Computed values

With LDA, we obtain for ScSbSe₃ [P2₁/m, #11] (uniaxial ε_[100] = +2%, ε_⊥ = 0) an elastic strain energy of 2.794 meV/atom and a uniaxial normal stress (compression negative) of 1.759 GPa. Calculations on Ni₇Al [I4/mmm, #139] (ε_biax = +0.75% in the (100) plane) with PET-OMat-S (machine-learned potential) yield an elastic strain energy of 0.858 meV/atom and a mean in-plane normal stress in the tension-positive convention of 1.636 GPa. Calculations on Ag₂HgGeTe₄ [I4̄2m, #121] (ε_biax = +0.5% in the (100) plane) with PET-OMat-S+D3(BJ) (machine-learned potential) yield an elastic strain energy of 0.178 meV/atom and a mean in-plane normal stress in the tension-positive convention of 0.170 GPa. With r²SCAN, we obtain for CdGeP₂ chalcopyrite (-1.5% [001] uniaxial strain) an elastic strain energy of 0.921 meV/atom and a uniaxial normal stress (compression negative) of -0.858 GPa. Calculations on LiNbO3-type ZnTiO3 [R3c] (-0.8% uniaxial strain along [1-100]) with rigid-ion Morse (force field) yield an elastic strain energy of 0.584 meV/atom and a uniaxial normal stress (compression negative) of -2.324 GPa. Calculations on Zn₃S₂Te [P3m1, #156] (ε_biax = -1.5% in the (0001) plane) with PET-MAD-S 1.6 (machine-learned potential) yield an elastic strain energy of 4.213 meV/atom and a mean in-plane normal stress in the tension-positive convention of -2.047 GPa. With PET-OMat-S (machine-learned potential), we obtain for CaHgCl₂ [R3̄m, #166] ([0001], [112̄0] shear strain component = +1.12%) an elastic strain energy of 0.000 meV/atom. Calculations on RbKO₂ [C2/c, #15] (+1.5% [001] uniaxial strain) with r²SCAN yield an elastic strain energy of 0.428 meV/atom and a uniaxial normal stress (compression negative) of 0.455 GPa. Calculations on Ba₂Au₄ZnGaIn₂ [C222, #21] (ε_biax = +2% in the (001) plane) with GGA-PBEsol yield an elastic strain energy of 2.341 meV/atom and a mean in-plane normal stress in the tension-positive convention of 0.957 GPa. Calculations on Cs2SeF2Cl4 [I4/mmm] (+2.25% uniaxial strain along [110]) with GGA-PBEsol yield an elastic strain energy of 0.560 meV/atom and a uniaxial normal stress (compression negative) of 0.298 GPa. With GGA-PBEsol, we obtain for Rb2HgGeSe4 [I-42m] (-1.5% biaxial strain in the (100) plane, other dimensions held) an elastic strain energy of 2.557 meV/atom and a mean in-plane normal stress in the tension-positive convention of -0.977 GPa. With PET-MAD-S 1.6 (machine-learned potential), we obtain for BaZnBO₃F [P6̄, #174] (ε_biax = +3% in the (112̄0) plane) an elastic strain energy of 9.662 meV/atom and a mean in-plane normal stress in the tension-positive convention of 3.695 GPa. Calculations on SiGe₉ [I4̄m2, #119] (-0.8% [110] uniaxial strain) with GFN1-xTB (tight binding) yield an elastic strain energy of 0.332 meV/atom and a uniaxial normal stress (compression negative) of -0.564 GPa. With PET-OMat-S (machine-learned potential), we obtain for SnSiO₄ [Cmmm, #65] (-1% [001] uniaxial strain) an elastic strain energy of 1.156 meV/atom and a uniaxial normal stress (compression negative) of -3.581 GPa. Calculations on Sc₂AlGaN₄ [C2/m, #12] (ε_biax = -1.2% in the (001) plane) with GGA-PBEsol yield an elastic strain energy of 3.777 meV/atom and a mean in-plane normal stress in the tension-positive convention of -5.192 GPa. Calculations on CuAgHgSnS₄ [I4̄, #82] (ε_biax = +0.75% in the (001) plane) with GGA-PBEsol yield an elastic strain energy of 0.431 meV/atom and a mean in-plane normal stress in the tension-positive convention of 0.414 GPa.